Computed values

When BCl3 adsorbed on the clean IrO2(110) surface (0.83 intact molecules per nm²) is calculated with rev-vdW-DF2 (remark: the thin slab distorts; at best metastable, as a reacted form is lower in r2SCAN+rVV10), the shortest bond from adsorbate Cl to surface Ir is 2.35 Å.